DFT results

Task: estimate the HSE06 hybrid DFT result for orthorhombic Ba1 Cu1 S3 Sc1 (Cmcm).
Answer: magnetic moment 0.0 μB/atom

Q: What does r2SCAN+rVV10 give for trigonal As1 In3 Se3 (P3m1)?
A: The volume is 28 Å³/atom.

Q: What does r2SCAN meta-GGA give for cubic Pt1 Ru1 Tb2 (Fm3̄m) (remark: 4f levels left out)?
A: The computed band gap is 0.0 eV.

Task: estimate the r2SCAN+rVV10 result for orthorhombic Na2 O2 Pt1 (Immm).
Answer: magnetic moment 0.0 μB/atom

Task: estimate the r2SCAN meta-GGA result for orthorhombic Ba1 Nb2 O7 Sr1 (Cmc2₁).
Answer: volume 14 Å³/atom

Task: estimate the r2SCAN meta-GGA result for SrZr3N4 (R-3m).
Answer: formation energy -1.8 eV/atom

Q: What does r2SCAN+rVV10 give for rhombohedral Se4 Sn3 Sr1 (R3m)?
A: The electron effective mass is 0.32 m_e.

Q: What does r2SCAN meta-GGA give for cubic Li1 Mg1 Pt1 (F4̄3m)?
A: The share of sunlight that a flat surface absorbs is 39 %, the plasmonic quality −ε1/ε2 at 633 nm is 0.10, the reflectance at 633 nm is 52 %, the transmittance of daylight through a film 10 nm thick is 26 %, the contrast of the reflectance between polarisations at 633 nm is 0 points and the ratio of the second-greatest to the greatest of the three principal plasma energies is 1.